DFT results

Task: estimate the PET-OMat-S (machine-learned potential) result for PdAuAg6In4 [No. 8].
Answer: lowest Γ-point phonon frequency excluding acoustic modes (imaginary reported as negative) 41.76 cm-1